* Cd2SeTe2Zn(100) surface (space group Cmc21), 19.8 Å thick film: r²SCAN+D3(BJ)-ATM theoretical band gap 1.72 eV
* Cd2SSe(110) surface (space group I41/amd), 5.9 Å thick film: DFT (PBEsol) theoretical band gap 0.00 eV
* SrMgCu2Ga2 (space group P-3m1), (11-20) surface, 8.5 Å film: optB88-vdW theoretical band gap 0.00 eV
* La6C2BiSb (space group Fm-3m): HSE06 hybrid DFT theoretical band gap 0.00 eV